Simulation summary

Calculations on the CrB-type TaB(010)/TiO$_2$(100) [P4$_2$/mnm] interface with r²SCAN+rVV10 (remark: this method failed a lab check: work of separation) yield an interfacial work of separation of 2.83 J m⁻². Calculations on the I222 Ag2BaSnSe4(001)/P63mc CdSe(11-20) interface with r²SCAN+rVV10 with HSE06 band edges yield a valence band offset of Ag$_2$BaSnSe$_4$ with respect to CdSe of 1.20 eV and a conduction band offset of Ag$_2$BaSnSe$_4$ with respect to CdSe of 0.610 eV. Calculations on a rhombohedral Sr$_3$P$_2$O$_8$(0001)/TiO$_2$(101) [P4$_2$/mnm] heterostructure with r²SCAN+rVV10 with HSE06 band edges yield a valence band offset of Sr$_3$P$_2$O$_8$ with respect to TiO$_2$ of 1.66 eV and a conduction band offset of Sr$_3$P$_2$O$_8$ with respect to TiO$_2$ of 5.82 eV. With r²SCAN+rVV10 with HSE06 band edges, we obtain for Fm-3m YSb(100) on I-42d AgGaSe2(101) (remark: this method failed a lab check: a barrier's change between two metals on one substrate) an electron Schottky barrier of 0.467 eV and a hole Schottky barrier of 0.922 eV. With HSE06, we obtain for Ba2CuO2Se (P4/mmm) a calculated bandgap energy of 1.31 eV. Calculations on a tetragonal SrTiN$_2$(001)/sulvanite-type Cu$_3$VSe$_4$(100) heterostructure with r²SCAN+rVV10 with HSE06 band edges yield a valence band offset of SrTiN$_2$ with respect to Cu$_3$VSe$_4$ of 0.828 eV and a conduction band offset of SrTiN$_2$ with respect to Cu$_3$VSe$_4$ of 1.05 eV. With a dielectric-dependent hybrid with spin–orbit coupling, we obtain for the β-Ga$_2$O$_3$/β-Al$_{0.75}$Ga$_{1.25}$O$_3$ interface (substrate: β-Ga$_2$O$_3$(−201)) (remark: this method failed a lab check: barrier for holes) a valence band offset of β-Ga$_2$O$_3$ with respect to β-Al$_{0.75}$Ga$_{1.25}$O$_3$ of 0.0873 eV. Calculations on GaN covered by Al$_2$Ba$_2$O$_5$ with r²SCAN with hybrid band edges (remark: a learned potential made the glass; this method failed a lab check: barrier for electrons) yield a conduction band offset (CBO, Al$_2$Ba$_2$O$_5$ minus GaN) of 1.71 eV.